According to PET-OMat-S (machine-learned potential), RhIn2 [P4/mmm] (constrained to the CoIn2 lattice) (remark: without LO-TO splitting) has a highest-frequency Γ mode without LO–TO splitting of 251 1/cm.